Simulation summary

According to LAK on r²SCAN geometries, a Zn atom (bonded to 4 O; 3.77 Å from the defect) at an O vacancy (charge 0; the missing O was bonded to 1 In and 2 Zn; nearest metals Zn at 1.9 Å, In at 1.9 Å, Zn at 2.3 Å, Ga at 2.8 Å and Ga at 3.0 Å) in amorphous InGaZnO4 (remark: such values missed their lab check; a learned potential made the glass) has a ⁶⁷Zn quadrupolar coupling constant C_Q of -15.8 MHz.